4H-silicon carbide (#186), Zn substituting for Si, 4H polytype, Si(h) site, q = -2, no phonon-carrier scattering, defect concentration 1×10²⁰ cm⁻³ by PBEsol (partly with r2SCAN force constants) + T-matrix and Boltzmann transport (remark: the same calculation in r2SCAN missed its lab check on dopants that give free carriers; from a small supercell, whose images affect the defect strongly) => average inverse relaxation time for phonon-defect scattering at 2 THz (mass term only) 0.16 ns⁻¹, average inverse relaxation time for phonon-defect scattering at 3 THz (mass term only) 1.0 ns⁻¹, average inverse relaxation time for phonon-defect scattering at 4 THz (mass term only) 4.5 ns⁻¹, average inverse relaxation time for phonon-defect scattering at 6 THz (mass term only) 78 ns⁻¹, average inverse relaxation time for phonon-defect scattering at 8 THz (mass term only) 94 ns⁻¹, average inverse relaxation time for phonon-defect scattering at 12 THz (mass term only) 48 ns⁻¹